DFT results

| compound | symmetry | system | method | minimum W–P interatomic distance in charge state +2 [Å] | off-center distance of the W dopant, charge state +2 [Å] | minimum W–P interatomic distance in charge state +1 [Å] | off-center distance of the W dopant, charge state +1 [Å] | minimum W–P interatomic distance in charge state 0 [Å] | off-center distance of the W dopant, charge state 0 [Å] |
|---|---|---|---|---|---|---|---|---|---|
| ordered In₀.₅Al₀.₅P | P-4m2, No. 115 | W-for-In substitution | DD-RSH-CAM | 2.34 | 0.02 | 2.38 | 0.02 | 2.41 | 0.03 |